| crystal | symmetry | case | experimental value | functional | result |
|---|---|---|---|---|---|
| Cu2Sb-type manganese aluminum germanide | P4/nmm | Si substituting for Mn, 12.5% Si substitution | - | DFT-PBEsol | cell parameter a 3.864 angstrom; lattice parameter c 5.833 angstrom; avg. dopant–NN distance (12 neighbors) 2.627 angstrom; relative change in volume per atom 0.927 % |
| In4AlN2As3 | Cm | - | - | DFT-r2SCAN | cell parameter a 6.800 angstrom; b 3.927 angstrom; lattice parameter c 16.41 angstrom |
| TiTaW2Co12 | Amm2 | Hf substituting for W (site 1 of 2), on 1 of 4 sublattice sites | - | DFT-r2SCAN | cell parameter a 5.058 angstrom; b 7.156 angstrom; lattice parameter c 10.11 angstrom; avg. dopant–NN distance (12 neighbors) 2.579 angstrom; relative change in volume per atom 1.107 % |
| ytterbium nickel borocarbide | I4/mmm | - | a = 3.483 Å (298 K) | DFT-r2SCAN | cell parameter a 3.496 angstrom; lattice parameter c 10.35 angstrom; crystal density 8.506 g/cm³; average nearest-neighbour interatomic distance 1.842 angstrom; shortest interatomic distance 1.481 angstrom |
| Sc3CoAl3Sn2 | P31m | Ga substituting for Al, 1 in 9 | - | DFT-r2SCAN | cell parameter a 6.965 angstrom; lattice parameter c 4.064 angstrom; avg. dopant–NN distance (10 neighbors) 2.825 angstrom; relative change in volume per atom -0.049 % |
| ZrRh6Ge4 | P-6m2 | Sn substituting for Ge (6-fold site), 25% Sn substitution | - | DFT-r2SCAN | cell parameter a 7.254 angstrom; lattice parameter c 3.770 angstrom; avg. dopant–NN distance (6 neighbors) 2.640 angstrom; relative change in volume per atom 4.862 % |
| Y2TaNbSi2 | P-4m2 | - | - | DFT-r2SCAN | cell parameter a 4.012 angstrom; lattice parameter c 7.737 angstrom |
| Hg3S2Se | Cmc2_1 | - | - | DFT-r2SCAN | cell parameter a 12.76 angstrom; b 7.360 angstrom; lattice parameter c 6.946 angstrom; crystal density 7.584 g/cm³; average nearest-neighbour interatomic distance 2.584 angstrom; shortest interatomic distance 2.564 angstrom |
| K2Ca2PAs | P4mm | - | - | DFT-r2SCAN | cell parameter a 5.058 angstrom; lattice parameter c 7.575 angstrom |
| Ca2RuRh3Si4 | P-4m2 | Ir substituting for Rh (site 2 of 3), 1 in 12 | - | DFT-r2SCAN | cell parameter a 4.103 angstrom; lattice parameter c 9.919 angstrom; avg. dopant–NN distance (4 neighbors) 2.383 angstrom; relative change in volume per atom 0.010 % |
| Mn5B2Ge | Fmmm | - | - | DFT-PBEsol | cell parameter a 7.844 angstrom; b 7.844 angstrom; lattice parameter c 10.32 angstrom |
| indium orthovanadate-V | - | Te substituting for vanadium, on 1 of 4 sublattice sites | - | DFT-r2SCAN | cell parameter a 4.745 angstrom; b 5.673 angstrom; lattice parameter c 5.038 angstrom; avg. dopant–NN distance (6 neighbors) 1.926 angstrom; relative change in volume per atom 2.813 % |
| 1T-PtSe2 | P-3m1 | - | a = 3.724, c = 5.062 Å (trigonal, C6) | r²SCAN+D3(BJ) | cell parameter a 3.726 angstrom; lattice parameter c 5.274 angstrom |
| Mg2MnRh3 | P4/mmm | - | - | DFT-r2SCAN | cell parameter a 3.063 angstrom; lattice parameter c 9.236 angstrom |
| 8H-carborundum | - | Cd substituting for Si (site 3 of 4), 3.12% Cd substitution | - | DFT-r2SCAN | cell parameter a 3.088 angstrom; lattice parameter c 20.31 angstrom; avg. dopant–NN distance (4 neighbors) 2.166 angstrom; relative change in volume per atom 1.559 % |
| Ga6Ge5 | R-3c | Sn substituting for Ga, on 1 of 36 sublattice sites | - | DFT-r2SCAN | cell parameter a 11.56 angstrom; lattice parameter c 11.62 angstrom; avg. dopant–NN distance (5 neighbors) 2.750 angstrom; relative change in volume per atom 1.347 % |
| RuGa | P4/mmm | biaxially strained by -1.5% in the (001) plane | - | DFT-PBEsol | cell parameter a 2.946 angstrom; lattice parameter c 3.037 angstrom |
| Cs2OsZnC6N6 | Fm-3m | - | - | DFT-r2SCAN | cell parameter a 10.62 angstrom |
| Ta3ZnC2 | P6_3/mmc | N substituting for C, on 1 of 16 sublattice sites | - | DFT-r2SCAN | cell parameter a 3.128 angstrom; lattice parameter c 18.67 angstrom; avg. dopant–NN distance (6 neighbors) 2.209 angstrom; relative change in volume per atom -0.336 % |
| Rb2NiAs2 | C2/c | Au substituting for Ni, 1 in 6 | - | DFT-r2SCAN | cell parameter a 6.878 angstrom; b 14.41 angstrom; lattice parameter c 5.937 angstrom; avg. dopant–NN distance (4 neighbors) 2.600 angstrom; relative change in volume per atom 1.331 % |
| TaNbW2S8 | P-6m2 | - | - | r²SCAN+D3(BJ) | cell parameter a 3.245 angstrom; lattice parameter c 24.57 angstrom |
| YCuO3 | Pbcm | Ag substituting for Cu, on 1 of 8 sublattice sites | - | DFT-HSE06 | cell parameter a 3.755 angstrom; b 12.26 angstrom; lattice parameter c 5.287 angstrom; avg. dopant–NN distance (4 neighbors) 1.955 angstrom; relative change in volume per atom 1.145 % |
| Ca2MgCu2 | P-3m1 | Pb substituting for Mg, on 1 of 6 sublattice sites | - | DFT-r2SCAN | cell parameter a 4.406 angstrom; avg. dopant–NN distance (6 neighbors) 2.694 angstrom; relative change in volume per atom 0.493 % |
| KZnInCl6 | C2 | - | - | DFT-HSE06 | cell parameter a 6.504 angstrom; b 11.27 angstrom; lattice parameter c 7.011 angstrom; crystal density 2.792 g/cm³; average nearest-neighbour interatomic distance 2.564 angstrom; average distance d_avg from In to the 6 nearest atoms 2.528 angstrom |